crystal & space group & case & functional & partial atomic volume of a single added Zn atom [Å3] & total magnetic moment of the cell with one extra Zn atom relative to the pristine cell [μB] \\
\hline
Sn2GeSi & I-42d & interstitial Zn & r2SCAN & 19.1 & 0.00 \\